When the product complex of the gas-phase reaction MoO2Br2 + Si(OSiH3)3 → MoO2Br + SiBr(OSiH3)3 (doublet; second reactant: a molecular model of an E′ centre, which is a threefold Si with an unpaired electron; surface modeled: silica) is calculated with ωB97M-V//ωB97X-D3(BJ) (remark: not checked against measurements), the enthalpy at 298 K relative to the separated reactants is -211.4 kJ/mol.

When F⁺ fragment ion production via e⁻ + ZnF(NH2) → Zn(NH2) + F⁺ + 2e⁻ in the gas phase is calculated with ωB97M-V//ωB97X-D3(BJ) (remark: not checked against measurements), the thermochemical threshold energy at 0 K is 22.83 eV.

When the gas-phase reaction [SiMe2]2 → 2 SiMe2 is calculated with a collision-limit estimate on ωB97M-V//PBE0-D3(BJ) (remark: not checked against measurements), the log10 of an upper bound on the high-pressure rate constant in s⁻¹ (200 °C) is -3.0, the log10 of an upper bound on the high-pressure rate constant in s⁻¹ (300 °C) is 0.9 and the log10 of an upper bound on the high-pressure rate constant in s⁻¹ (400 °C) is 3.6.

We ran r2SCAN meta-GGA on an O atom (neighbours Ga at 1.88 Å (which has 3 O), Ga at 1.90 Å (4 O), Ga at 1.98 Å (5 O), In at 2.63 Å (6 O); 3.23 Å from the defect) at an O vacancy (charge +1; the missing O was bonded to 1 Ga and 3 Zn; nearest metals Ga at 1.6 Å, Zn at 2.0 Å, Zn at 2.7 Å, Zn at 2.8 Å and Ga at 3.6 Å) in glassy InGaZnO4 (remark: not checked against measurements; a learned potential made the glass; this form is never the stable one in HSE06) and found that its isotropic ¹⁷O hyperfine coupling is -22.2 MHz, its principal ¹⁷O hyperfine value (smallest in size) is -10.2 MHz, its principal ¹⁷O hyperfine value (middle in size) is -10.5 MHz and its principal ¹⁷O hyperfine value (largest in size) is -45.7 MHz.

When a freestanding (110) thin film (t = 0.67 nm) of cubic tungsten in Im-3m (slab of 3 atomic layers, ordered Cl adlayer (7 atoms/nm²) on the top surface) is calculated with r2SCAN meta-GGA, the height of Cl above the film's highest atom is 1.88 Å and the shortest distance from adsorbed Cl to W is 2.45 Å.

We ran r2SCAN+rVV10 on the reaction MoCl5 → MoCl4* + Cl* at a full inhibitor layer of butanethiol (bound by BuSH → C4H9S* + ½ H2; 5.9 per nm²) on clean molybdenum (110) surface (surface cell area 1.54 nm²) (remark: not checked against measurements; the inhibitors move aside, over an unknown barrier; the top may be a constrained point on the way into the layer) and found that its transition-state energy (relative to the separated reactants) is -0.13 eV.

When the intermediate in the aqueous oxidation of the Si-H bond of Si(OSiH3)3-H (a cluster model of silicon's native oxide) by H2O2 with H3O⁺ (3 further explicit waters, etchant at 1 mol/L, its parts already together, multistep oxidation; at this point: adduct) is calculated with ωB97M-V/SMD//B3LYP-D4, the Si-H Wiberg bond order (bond to the leaving group) is 0.83, the intrinsic atomic orbital charge on the central Si is 1.61 e and the intrinsic atomic orbital charge on the leaving H is -0.19 e.

When the reaction SiH3N(C(CH3)(NCH3))(CH3)* → Me-amd* + SiH3* on Si-terminated NiSi2(111) (Me-amd: N,N'-dimethylacetamidinate) is calculated with optB88-vdW//rev-vdW-DF2 (remark: the same calculation in rev-vdW-DF2 missed its lab check; it probably has a faster way to split), the activation barrier from the adsorbed reactant is 0.39 eV and the energy of the transition state relative to the gas-phase reactant is -0.78 eV.